First-principles data

Within r2SCAN, V3GaSi5 (space group P3_121, trigonal) is found to have a density of 5.22 g/cm³, an energy above competing phases of 46 meV/atom, a cohesive energy of 4.86 eV/atom and a states at Fermi level of 0.33 per eV per atom.
NaCuSnTe2 (space group Pnma) was studied in r²SCAN+rVV10, where its density equals 5.61 g/cm³, its energy above competing phases equals 52 meV/atom and its cohesive energy equals 3.16 eV/atom.
Within r²SCAN+rVV10, RbPt3In5Ga (space group Pmmn, orthorhombic) is found to have a shear modulus of 17 GPa and a Young's modulus of 46 GPa.
Within r2SCAN, CdZn2F6 (space group Pnma, orthorhombic) is found to have a magnetic moment of 0.00 μB per atom.
Within GW (G0W0@r²SCAN), Ca3PbS4 (space group C2/m, monoclinic) (start: r²SCAN) is found to have a calculated band gap of 3.71 eV.
BaSbTe2F (space group P21/m) was studied in vdW-DF3-opt2, where its calculated band gap equals 0.25 eV.
Within r²SCAN+rVV10, GdPd15Se31Cl (space group P1, triclinic) (remark: the magnetic order is undecided) is found to have a magnetic moment of 0.15 μB per atom.
Within HSE06, Mg4ZnO5 (space group Immm, orthorhombic) is found to have a complexity factor of the electrons in HSE06 of 1, an electron mass in HSE06, in the lightest direction of 0.35 mₑ, an electron mass in HSE06, in the heaviest direction of 0.37 mₑ, an assured complexity factor of the electrons in HSE06 of 1, an assured density-of-states mass of the electrons in HSE06 of 0.35 mₑ and a least vertical distance from the electrons' band to the next, near its edge, in HSE06, up to 5 eV of 3.55 eV.
LaOI (space group P4/nmm, tetragonal) was studied in PBEsol's harmonic phonons, where its zero-point shift of the gap at a fixed lattice equals -214 meV and its shift of the gap at 300 K at a fixed lattice equals -349 meV.
Within r2SCAN, ErCuO2 (space group R-3m, rhombohedral) (remark: 4f moments left out) is found to have a magnetic moment of 0.00 μB per atom.
Within r2SCAN, Ca6Au2Si9 (space group Fmmm, orthorhombic) is found to have a shear modulus of 46 GPa and a Young's modulus of 113 GPa.
Li10Ba2Cu19 (space group P-6m2) was studied in r2SCAN, where its shear modulus equals 21 GPa and its Young's modulus equals 54 GPa.
Pd3Be2I (space group I4/mmm, tetragonal) was studied in r2SCAN, where its volume equals 16.8 Å³ per atom.
Within r2SCAN, Ca4Si3B18 (space group I-4m2, tetragonal) is found to have a formation energy of -0.41 eV per atom.
Within r2SCAN, TlBiMoO5 (space group P-1, triclinic) is found to have a share of the equilibrium shape on its main form of face of 43 %, a mean surface energy of the equilibrium shape of 0.17 J/m² and a formation energy of a 5 nm particle of -1.593 eV per atom.
Within r2SCAN, HfTa2N (space group P4/nmm) is found to have a density of 15.27 g/cm³, an energy above competing phases of 57 meV/atom, a cohesive energy of 7.67 eV/atom and a states at Fermi level of 0.57 per eV per atom.